DFT results

crystal, system, theory, remark, result
the reaction CH3OH* → CH3* + OH* on Ru(10-15) precovered with 1.2 dmpd per nm², "1.69 nm² cell, dmpd: 2,4-dimethylpentadienyl", harmonic transition-state theory on r2SCAN+rVV10//rev-vdW-DF2, the same calculation in rev-vdW-DF2 missed its lab check on clean surfaces' barriers, "200 °C forward rate constant, log10(k/s⁻¹) -1.6; 300 °C forward rate constant, log10(k/s⁻¹) 1.1; 400 °C forward rate constant, log10(k/s⁻¹) 3.0; log10(k_rev/s⁻¹) at 300 °C, per site at unit coverages -10.8; log10 γ (reaction probability per gas-phase collision with the surface, no blocking by the layer, 300 °C) -5.8"
elementary step (CH3)2NNH2* → N(CH3)2* + NH2* on Rh(111) at an F precoverage of 9.9 nm⁻², 1.01 nm² of surface per periodic cell, harmonic transition-state theory on rev-vdW-DF2, "this method missed its lab check on clean surfaces' barriers; the barrier may be too high, as the path starts above the reactants' lowest state; may be too fast, as any rise to the separated fragments isn't counted", "200 °C forward rate constant, log10(k/s⁻¹) -1.3; 300 °C forward rate constant, log10(k/s⁻¹) 1.0; 400 °C forward rate constant, log10(k/s⁻¹) 2.7"